DFT results

| Crystal | Case | Theory | Remark | Result |
|---|---|---|---|---|
| Co at the Ru(0001)/TiN(001) coincidence interface | substituting on the most open Ru site, one solute atom per 1.01 nm², matched at 16:11 surface cells, rotated by 4.3°, TiN strained by 3.1% and -0.2% | r2SCAN meta-GGA | not checked against measurements; an idealized interface, with no sites tried inside the TiN | E_seg relative to a substitutional site in bulk Ru (negative if bound) -0.07 eV |
| Mg at the (10-11)[1-210] symmetric tilt grain boundary of hcp Ru | one solute atom per 0.66 nm² | r2SCAN meta-GGA | this method missed its lab check | segregation energy at the preferred site with respect to the substitutional position in bulk Ru (negative = exothermic) -0.31 eV |
| Si at the coincidence interface of Ru(0001) with Al-terminated α-Al2O3(0001) | one solute atom per 0.76 nm², matched at 3:1 surface cells, rotated by 30°, Al2O3 strained by -1.6% and -1.6% | GGA-PBEsol | not checked against measurements; an idealized interface, with no sites tried inside the Al2O3; the cell's two interfaces act on each other across the thin layer | segregation energy at the preferred site with respect to the substitutional position in bulk Ru (negative = exothermic) -0.63 eV |
| Cu at the coincidence-site-lattice interface Ru(0001)/bcc Ta(110) | one solute atom per 0.76 nm², matched at 6:5 surface cells, rotated by 19.5°, Ta strained by 0.2% and -1.8% | r2SCAN meta-GGA | not checked against measurements; an idealized interface, with no sites tried inside the Ta | segregation energy at the preferred site with respect to the substitutional position in bulk Ru (negative = exothermic) -0.51 eV |
| Ru(0001)/β-Si3N4(0001) CSL heterointerface containing P | substituting on the most compressed Ru site, one solute atom per 1.58 nm², matched at 25:3 surface cells, rotated by 30°, Si3N4 strained by 2.6% and 2.6% | r2SCAN meta-GGA | not checked against measurements; an idealized interface, with no sites tried inside the Si3N4 | E_seg relative to a substitutional site in bulk Ru (negative if bound) -0.44 eV |
| Mo at the coincidence interface of Ru(0001) with two sheets of graphene | substituting on the most open Ru site, one solute atom per 0.82 nm², matched at 13:16 surface cells, rotated by 13.9°, graphene strained by -1% and -1% | r2SCAN+rVV10 | not checked against measurements; an idealized interface, with no sites tried inside the graphene | E_seg relative to a substitutional site in bulk Ru (negative if bound) -0.11 eV |
| Cu at the coincidence interface of Ru(0001) with Si-terminated 3C-SiC(111) | substituting on the most compressed Ru site, one solute atom per 0.76 nm², matched at 4:3 surface cells, rotated by 30°, SiC strained by 1.4% and 1.4% | r2SCAN meta-GGA | not checked against measurements; an idealized interface, with no sites tried inside the SiC | E_seg relative to a substitutional site in bulk Ru (negative if bound) -0.09 eV |
| Ti at the coincidence interface of Ru(0001) with Ti(0001) | one solute atom per 1.01 nm², matched at 16:13 surface cells, rotated by 13.9°, Ti strained by 2.2% and 2.2% | RPBE | not checked against measurements; an idealized interface, with no sites tried inside the Ti | segregation energy at the preferred site with respect to the substitutional position in bulk Ru (negative = exothermic) -0.24 eV |